Formula & Case & Theory & Remark & ΔE of reaction, isolated reactants to isolated products [eV] \\
\hline
Si dangling bond with two Si and one O back bonds near the interface of Si(001) with a HfO2/SiO2 stack & 0.6 Å into the Si from interface 1, the upper (001) face of Si against SiO2, total charge 0, reaction: Si• + HF → Si-F + H & LC-ωPBE & one path at one site in one model; not checked against measurements & -0.19 \\
undercoordinated Ge atom (three bonds to Si, one dangling bond) near the boundary between SiO2 and the (001) surface of relaxed Si0.75Ge0.25 & 0.5 Å into the Si0.75Ge0.25 from interface 2, total charge 0, reaction: Ge• + HF → Ge-F + H & hybrid DFT (HSE06) & one path at one site in one model; not checked against measurements & 1.21 \\
Si dangling bond with two Si and one O back-bonds near the SiO2/Si(001) interface (model 3) & 0.7 Å into the Si from interface 2, total charge 0, reaction: Si• + H2 → Si-H + H & LC-ωPBE & one path at one site in one model; the same calculation in HSE06 missed its lab check & 1.09 \\
an N dangling bond (backed by two Si) near the interface of Si3N4 on the polar faces of GaN & 2.7 Å into the amorphous Si3N4 from interface 1, the Ga face, (0001), of GaN against Si3N4, total charge 0, reaction: N• + H2 → N-H + H & RPBE & one path at one site in one model; not checked against measurements & 0.26 \\
Ge dangling-bond defect of the Ge_2O≡Ge type near the interface of Al2O3 on Ge(001) & 0.9 Å into the Ge from interface 1, the upper (001) face of Ge against Al2O3, total charge 0, reaction: Ge• + HCl → Ge-Cl + H & DFT (r2SCAN) & one path at one site in one model; not checked against measurements & 1.22 \\
dangling bond on an As atom back-bonded to one As, one Ga and one In, near the interface between Al2O3 and In0.5Ga0.5As(001) terminated by As & 1.3 Å into the In0.5Ga0.5As from interface 1, the upper As-terminated (001) face of In0.5Ga0.5As against Al2O3, total charge 0, reaction: As-H + HCl → As-Cl + H2 & r²SCAN+rVV10 & one path at one site in one model; not checked against measurements & -0.19 \\
near-interface Ge dangling bond with two Si and one Ge back-bonds at SiO2 on strain-relaxed Si0.25Ge0.75(001) & 0.9 Å into the Si0.25Ge0.75 from interface 1, total charge 0, reaction: Ge• + HCl → Ge-Cl + H & hybrid DFT (HSE06) & one path at one site in one model; not checked against measurements & 1.14 \\